Computed values

r2SCAN with semicore states run on a-InGaZnO4 at a low density of 5.53 g/cm³, In atom (bonded to 6 O at 2.15 to 2.45 Å), melt-quench model no. 6, without defects (remark: such values missed their lab check, which had only other elements; a learned potential made the glass) finished: quadrupole coupling C_Q of ¹¹⁵In = 247 MHz